Within r2SCAN+U+rVV10, PtVO4 (I4_1md, No. 109) is found to have an E_f of -1.62 eV/atom.
The (001) surface of L10 NiPt (P4/mmm) was studied in r²SCAN, where its vacuum work function equals 4.24 eV.
ordered Sr0.5Ca0.5H2 (P2_1/m, No. 11) was studied in r²SCAN, where its cell volume per atom equals 13.3 Å^3/atom.
Within PBEsol+DMFT at 600 K, paramagnetic, ramsdellite MnO2 (Pnma) is found to have a maximum instantaneous local moment along a single axis (DMFT) of 3.12 μ_B, a maximum single-axis long-lived local moment of the paramagnetic phase from DMFT of 2.92 μ_B and a DMFT spectral gap in the paramagnetic state of 1.9 eV. Experiment gives MnO2 (β, P42/mnm) a band gap of 0.26 eV.